r2SCAN+rVV10 predicts that mixed H/Br-terminated Si(110), made from the one-H-per-top-Si-atom surface by replacing 7.2 H per nm² with Br (surface area of 1.25 nm² per cell) (remark: a rebuilt layer, which a real surface needn't reach; from a provisional projection) has a mean ICOHP in the starting surface of the silicon–silicon back bonds that remain intact, surface Si subsequently bonded to 1 added Br of -5.57 eV and an ICOHP_avg,after of retained Si–Si back bonds for surface Si coordinated by 1 added Br of -5.42 eV. r2SCAN+rVV10 predicts that restructured a-Si3N4 with NH2 and NH groups after adsorption of 5.2 HF molecules per nm² (surface area of 1.16 nm² per cell) (remark: a rebuilt layer, which a real surface needn't reach; from a provisional projection; one patch of a glass that a learned potential made) has an avg. ICOHP(N–Si) before modification (intact back bonds, lifted surface N bound to 2 added H) of -7.25 eV and a mean ICOHP of unbroken N–Si backbonds after surface modification (lifted surface N bound to 2 added H) of -8.74 eV.